[r2SCAN meta-GGA] NaTh (Cmmm) (remark: doubtful: the cell and its end members may not have kept one structure): ΔH_mix from the Fm-3m end members Th and Na = 339.6 meV atom⁻¹
[r2SCAN meta-GGA] NaTh3 (No. 221): ΔH_mix from the Fm-3m end members Th and Na = 407.1 meV atom⁻¹